Simulation summary

compound, symmetry, system, theory, result
NiAl, Pm-3m, Sb_Al, r2SCAN, Bader charge of Sb -0.20 e; magnetic moment of Sb 0 μB; shortest Sb-Ni distance 2.54 Å; shortest Sb-Al distance 2.93 Å
Fe, Im-3m, "cleavage through a sheet of Sb on Fe sites in the (100) plane, 3.22 Sb per nm² or 1 per 4 primitive cells of the plane, neutral cell, cut between atomic planes 1.39 Å apart, with Sb in the crystal before cleaving", PBEsol, Bader charge of Sb 0.01 e; shortest Sb-Fe distance 2.527 Å; magnetic moment of Sb 0.09 μB; expansion normal to the sheet 0.22 Å